Computed values

crystal & symmetry & system & functional & remark & result \\
\hline
rock-salt ScSe & Fm-3m & +0.75% biaxial strain in the (110) plane & LDA & - & density of states within about 0.2 eV of the Fermi energy 0.567 states/eV per atom; avg. Fermi velocity v_F 6.865 10⁵ m/s; strain energy 1.203 meV atom⁻¹; average in-plane stress (tensile positive) 1.311 GPa \\
Cu3AgIn & Cm, monoclinic & pressurized to 5 GPa & LDA & - & density of states within about 0.2 eV of the Fermi energy 0.265 states/eV per atom \\
Ca6PtAg & Amm2, orthorhombic & +1.5% uniaxial strain parallel to [010] & HSE12+SOC & - & density of states within about 0.2 eV of the Fermi energy 0.546 states/eV per atom; strain energy 0.420 meV atom⁻¹; uniaxial normal stress (compression negative) 0.315 GPa \\
InAl3N3Sb & Pm, monoclinic & at the lattice parameters of InAl3N3As & PBEsol & - & density of states within about 0.2 eV of the Fermi energy 0.163 states/eV per atom \\
BaPt3O6 & Cmmm & - & PBEsol & - & density of states within about 0.2 eV of the Fermi energy 0.283 states/eV per atom; modulus of rigidity (Hill average) 51.30 GPa; Young's modulus (Voigt–Reuss–Hill average) 141.0 GPa; ν_H 0.374; longitudinal sound speed in the polycrystalline material 4.915 km/s; shear sound speed (polycrystalline) 2.202 km/s \\
Hf2ZrTaN4 & Pmm2, orthorhombic & - & BLYP & - & density of states within about 0.2 eV of the Fermi energy 0.364 states/eV per atom \\
Pt2Se3Te & P3m1 & +2% uniaxial strain along [1-100], other dimensions held & LDA & - & density of states within about 0.2 eV of the Fermi energy 0.321 states/eV per atom \\
Zr3Ti3Ge2As & P-62m, hexagonal & +2% isotropic strain within the (0001) plane & LDA & - & density of states within about 0.2 eV of the Fermi energy 0.404 states/eV per atom \\
MgNi2B2 & I4/mmm, tetragonal & - & HISS+SOC & - & density of states within about 0.2 eV of the Fermi energy 0.380 states/eV per atom \\
Sc2CSe & P6_3/mmc, hexagonal & at the lattice parameters of Y2CSe & PBEsol & - & density of states within about 0.2 eV of the Fermi energy 0.093 states/eV per atom \\
YNiBi & P6_3/mmc, hexagonal & - & WC & doubtful: the k-mesh, or the interpolation on it, may be too coarse & density of states within about 0.2 eV of the Fermi energy 0.431 states/eV per atom \\
damiaoite (PtIn2) & - & +4.5% shear deformation between [110] and [001] & r2SCAN+SOC & - & density of states within about 0.2 eV of the Fermi energy 0.368 states/eV per atom; avg. Fermi velocity v_F 11.25 10⁵ m/s; strain energy 4.943 meV atom⁻¹; shear stress component 1.497 GPa \\
SrNiGaGe2 & I4mm & on the lattice of SrNiSnGe2 & r2SCAN & - & density of states within about 0.2 eV of the Fermi energy 0.346 states/eV per atom; Drude plasma energy ħω_p averaged over directions 4.110 eV; in-plane Drude plasma frequency 3.926 eV; intraband plasma frequency ω_p (E ∥ c) 4.456 eV; ⟨ρλ⟩ (orientational average) 20.48 10⁻¹⁶ Ω m²; in-plane ρλ product 22.46 10⁻¹⁶ Ω m² \\
A15 V3Pd & - & - & r2SCAN+rVV10 & - & density of states within about 0.2 eV of the Fermi energy 1.503 states/eV per atom \\
WCo2 & Fd-3m, cubic & - & PBEsol+SOC & - & density of states within about 0.2 eV of the Fermi energy 1.737 states/eV per atom; largest local magnetic moment (spin contribution) 0.414 μB; largest orbital moment magnitude on any atom 0.039 μB \\
L10 VPt & - & - & HSE12s+SOC & - & density of states within about 0.2 eV of the Fermi energy 0.436 states/eV per atom; avg. Fermi velocity v_F 6.748 10⁵ m/s \\
FeB & P-6m2, hexagonal & - & r2SCAN & - & density of states within about 0.2 eV of the Fermi energy 0.405 states/eV per atom; avg. Fermi velocity v_F 3.928 10⁵ m/s \\
AgPdO2 & Pmmm, orthorhombic & - & HSE06 & - & density of states within about 0.2 eV of the Fermi energy 0.212 states/eV per atom; avg. Fermi velocity v_F 5.344 10⁵ m/s \\
V3N & P6_322, hexagonal & at the lattice parameters of Co3N & HSE06 & - & density of states within about 0.2 eV of the Fermi energy 0.631 states/eV per atom \\
TaGe2 & P6222 & at 15 GPa & HSE06 & - & density of states within about 0.2 eV of the Fermi energy 0.298 states/eV per atom \\
ZrAu5Sb & P4/mmm, tetragonal & - & r2SCAN & - & density of states within about 0.2 eV of the Fermi energy 0.533 states/eV per atom \\
La2Co2SnSi & P4mm, tetragonal & - & N12 & - & density of states within about 0.2 eV of the Fermi energy 0.649 states/eV per atom; DOS spin polarization near E_F 23.60 %; largest local magnetic moment (spin contribution) 0.490 μB \\
RhNi4Al5 & P4/mmm, tetragonal & - & HSE06 & - & density of states within about 0.2 eV of the Fermi energy 0.287 states/eV per atom \\
SrCaAu2Zn & Imm2, orthorhombic & +2% uniaxial strain parallel to [001] & HSE06 & - & density of states within about 0.2 eV of the Fermi energy 0.368 states/eV per atom; strain energy 1.978 meV atom⁻¹; uniaxial normal stress (compression negative) 1.253 GPa \\
NbCoGa2 & P4/mmm & -2% uniaxial strain along [100] & r2SCAN & - & density of states within about 0.2 eV of the Fermi energy 0.403 states/eV per atom; avg. Fermi velocity v_F 4.905 10⁵ m/s; DOS spin polarization near E_F -0.54 %; largest local magnetic moment (spin contribution) 0.792 μB; strain energy 3.518 meV atom⁻¹; uniaxial normal stress (compression negative) -4.105 GPa \\
Zr2Si & I4/mcm, tetragonal & +1.6% isotropic strain within the (001) plane & HSE06 & - & density of states within about 0.2 eV of the Fermi energy 0.381 states/eV per atom; strain energy 7.809 meV atom⁻¹; average in-plane stress (tensile positive) 4.026 GPa \\
Bi2In2S & R-3m, rhombohedral & - & AM05 & - & density of states within about 0.2 eV of the Fermi energy 0.449 states/eV per atom \\
NbTiMo4 & Cmm2, orthorhombic & - & OFR2 & - & density of states within about 0.2 eV of the Fermi energy 0.828 states/eV per atom \\
Zr4PdAg & I422 & - & r2SCAN+SOC & - & density of states within about 0.2 eV of the Fermi energy 0.986 states/eV per atom \\
AgBrCl & P2_1/m, monoclinic & - & vdW-DF3-opt2 & - & density of states within about 0.2 eV of the Fermi energy 0.690 states/eV per atom \\
Ti2ZnGe3 & Amm2, orthorhombic & +2% isotropic strain within the (100) plane & PBEsol & - & density of states within about 0.2 eV of the Fermi energy 0.504 states/eV per atom; strain energy 7.370 meV atom⁻¹; average in-plane stress (tensile positive) 3.680 GPa \\
WSi3C4 & Amm2, orthorhombic & - & r2SCAN & - & density of states within about 0.2 eV of the Fermi energy 0.268 states/eV per atom \\